Computed values

polar Pca2₁ phase of HfO$_2$ with 6.25 cat.% Ba and compensating vacancies on 3.12% of O sites, -2% biaxial strain relative to the polar phase's (111) plane, lowest-energy orientation for this phase, one Hf$_{30}$Ba$_2$O$_{62}$ SQS cell by r2SCAN+rVV10 → mean Bader charge of Ba 1.52 e, mean Bader charge of Hf 2.71 e, mean Bader charge of O -1.36 e